When the La2 Pd6 Zn1 (0001) surface [P-3m1, trigonal] (11.7 Å thick layer) is calculated with r2SCAN+SOC, the surface energy per unit area is 1.02 J/m2. When the Ag3 Al3 Cu2 (11-20) surface [P3m1, trigonal] (7.1 Å thick layer) is calculated with EAM (force field), the surface energy per unit area is 1.19 J/m2. We ran LDA on the (311) surface plane of Mg2Si (magnesium silicide) [Fm-3m, cubic] (17.2 Å thick layer) (remark: doubtful: it includes the strain energy of another functional's geometry) and found that its surface energy per unit area is 1.28 J/m2. When the Al1 Ba1 Cu2 (010) surface [Pmmn, orthorhombic] (6.9 Å thick layer) is calculated with r²SCAN, the surface energy per unit area is 0.97 J/m2. When the N4 Nb2 Ta1 V1 (11-20) surface [P-6m2, hexagonal] (7.2 Å thick layer) is calculated with r²SCAN (remark: doubtful: it includes the strain energy of another functional's geometry), the surface energy per unit area is 3.01 J/m2. When the Ag4 Lu1 (100) surface [I4/m, tetragonal] (9.9 Å thick layer) is calculated with vdW-DF (remark: doubtful: it includes the strain energy of another functional's geometry), the surface energy per unit area is 1.23 J/m2. When the Pd1 Yb1 Zn1 (001) surface [Pnma, orthorhombic] (11.7 Å thick layer) is calculated with GGA-PBEsol, the surface energy per unit area is 1.28 J/m2. We ran r²SCAN on the Cu1 Mo1 (101) surface [P4/mmm, tetragonal] (8.7 Å thick layer) and found that its surface energy per unit area is 2.25 J/m2. We ran TM on the Ni1 Pt1 Y1 (10-10) surface [P-62m, hexagonal] (17.6 Å thick layer) (remark: doubtful: it includes the strain energy of another functional's geometry) and found that its surface energy per unit area is 1.96 J/m2. When the Cr4 W1 (110) surface [I4/m, tetragonal] (9.2 Å thick layer) is calculated with GGA-PBEsol, the surface energy per unit area is 3.72 J/m2. We ran HSE on the Au1 Pt1 Rh1 Ti1 (100) surface [I-4m2, tetragonal] (7.9 Å thick layer) (remark: doubtful: it includes the strain energy of another functional's geometry) and found that its surface energy per unit area is 2.12 J/m2. We ran r²SCAN on the Hf4 S1 (001) surface [P2/c, monoclinic] (8.6 Å thick layer) and found that its surface energy per unit area is 2.19 J/m2. When the Re4 Si2 Y1 (001) surface [P42/mnm, tetragonal] (6.2 Å thick layer) is calculated with PET-MAD-S 1.6 (machine-learned potential), the surface energy per unit area is 3.05 J/m2. We ran LDA on the (11-20) surface of Au2InSn [R3m] (7.9 Å film) (remark: doubtful: it includes the strain energy of another functional's geometry) and found that its surface energy per unit area is 0.67 J/m2. When the Al1 Bi1 S2 (11-20) surface [R-3m, rhombohedral] (8.7 Å thick layer) is calculated with HSE (remark: doubtful: it includes the strain energy of another functional's geometry), the surface energy per unit area is 0.50 J/m2. When the Ge2 Hf1 O8 Sn1 (010) surface [Imm2, orthorhombic] (9.9 Å thick layer) is calculated with GGA-PBEsol, the surface energy per unit area is 1.05 J/m2.